DFT results

Calculations on a neutral Ti vacancy (site 2 of 5) in Ti12PtIn3 [P4/mmm] (32-atom cell, from the pure elements) with r2SCAN yield a formation energy of 1.73 eV.